[r²SCAN+rVV10 with HSE06 band edges] P-4m2 InGaAs2(100) [zincblende (110)] on P2/c ScNbO4(110): ΔEv (InGaAs2 relative to ScNbO4) = 3.68 eV, ΔEc (InGaAs2 relative to ScNbO4) = -0.893 eV